Calculated properties

Calculations on Zr8CuNiGa2 in P422 with LDA yield a density of states within about 0.4 eV of the Fermi level of 1.169 states/eV per atom.

Calculations on S2Sn2Te4Ti in C2/m, #12 with LDA yield a density of states within about 0.4 eV of the Fermi level of 0.426 states/eV per atom.

Calculations on a neutral Hf antisite on the Ti site (site 1 of 3) in C2Hf2N3Ti3 in Imm2, #44 (50-atom cell) with r2SCAN yield a density of states within about 0.4 eV of the Fermi level of 0.327 states/eV per atom.

With rVV10, we obtain for NiAs-type PtSn in P63/mmc a density of states within about 0.4 eV of the Fermi level of 0.426 states/eV per atom.

Calculations on a neutral La antisite on the Ni site in Ir3LaNi2 in P6/mmm, #191 (36-atom cell) with PBEsol yield a density of states within about 0.4 eV of the Fermi level of 0.878 states/eV per atom.

Calculations on a neutral Cu vacancy in CuFe2S3 in Pnma (24-atom cell) with vdW-DF-C09 yield a density of states within about 0.4 eV of the Fermi level of 0.736 states/eV per atom, a net spin moment of the cell of 0.016 μB and a largest spin moment on one atom of 0.052 μB.

With LDA, we obtain for a neutral Au antisite on the Ga site in Au6Cu2Ga in C2/m, #12 (36-atom cell) a density of states within about 0.4 eV of the Fermi level of 0.284 states/eV per atom.

With BEEF-vdW, we obtain for O substituting for Se in 2H-TaSe2 in P63/mmc (1 in 16) a density of states within about 0.4 eV of the Fermi level of 0.631 states/eV per atom.

Calculations on a neutral S-site vacancy (site 6 of 10) in Hf2Nb2S10Zr in P3m1, #156 (45-atom cell) with HISS yield a density of states within about 0.4 eV of the Fermi level of 0.345 states/eV per atom.

With PBEsol, we obtain for Ti substituting for Ta in Ta2Co in I4/mcm (1 in 16) a density of states within about 0.4 eV of the Fermi level of 0.941 states/eV per atom.

With HSEsol, we obtain for a substitutional Cu impurity at the Pt site (site 1 of 3) in PdPtSi in Pm, #6 (1 in 12) a density of states within about 0.4 eV of the Fermi level of 0.141 states/eV per atom.

With PBEsol, we obtain for In7Pd8Ta in Cmmm, #65 (middle pair) a density of states within about 0.4 eV of the Fermi level of 0.434 states/eV per atom.

With r2SCAN, we obtain for Pd2SbY in P63/mmc, #194 a density of states within about 0.4 eV of the Fermi level of 0.535 states/eV per atom.

Calculations on NbS8SnTi2 in C2, #5 with LDA yield a density of states within about 0.4 eV of the Fermi level of 0.335 states/eV per atom.

Calculations on a neutral La vacancy in LaRhAl5 in P4/mmm (28-atom cell) with HSE06 yield a density of states within about 0.4 eV of the Fermi level of 0.294 states/eV per atom.

Calculations on β-chromium heminitride with PBEsol yield a density of states within about 0.4 eV of the Fermi level of 1.038 states/eV per atom.

Calculations on a substitutional Ru impurity at the Ir site (site 2 of 3) in FeIr4P3Y2 in C222, #21 (1 in 12) with HSE06 yield a density of states within about 0.4 eV of the Fermi level of 0.241 states/eV per atom, a spin polarisation near the Fermi level of -18.34 %, a net spin moment of the cell of 8.097 μB and a largest spin moment on one atom of 3.104 μB.

With HSE06, we obtain for a neutral Cu-site vacancy (site 3 of 3) in As3Cu4GeSr2 in P-4m2, #115 (30-atom cell) a density of states within about 0.4 eV of the Fermi level of 0.269 states/eV per atom.

Calculations on a neutral Nb-site vacancy (site 2 of 2) in N6Nb4TaV in R3, #146 (48-atom cell) with HSE06 yield a density of states within about 0.4 eV of the Fermi level of 0.170 states/eV per atom.

Calculations on a substitutional Tl impurity at the Ga site (4-fold site) in Ga3Ni4SnSr2 in C222, #21 (1 in 9) with r2SCAN yield a density of states within about 0.4 eV of the Fermi level of 0.566 states/eV per atom.

Calculations on a substitutional Ge impurity at the C site (next to 3 Hf and 3 Ti) in C3Hf5N4Ti2 in R3m, #160 (11.1% Ge) with r2SCAN (remark: doubtful: the average over energy may be far from the value at the Fermi level itself, and can even change the other way) yield a density of states within about 0.4 eV of the Fermi level of 0.269 states/eV per atom.

Calculations on PbPd4Sc4Sn in P4/m, #83 with r2SCAN yield a density of states within about 0.4 eV of the Fermi level of 0.484 states/eV per atom and an energy of mixing from Sc2Pd2Sn and Sc2Pd2Pb in the P4/mbm structure of -0.514 meV/atom.

Calculations on a neutral Te-site vacancy (site 3 of 3) in MoSeTe3Zr in P3m1, #156 (24-atom cell) with r2SCAN+rVV10 (remark: doubtful: the average over energy may be far from the value at the Fermi level itself, and can even change the other way) yield a density of states within about 0.4 eV of the Fermi level of 0.253 states/eV per atom.

Calculations on a neutral Pt-site vacancy (site 3 of 3) in Ni6Pt5V in Immm, #71 (36-atom cell) with r2SCAN yield a density of states within about 0.4 eV of the Fermi level of 1.298 states/eV per atom.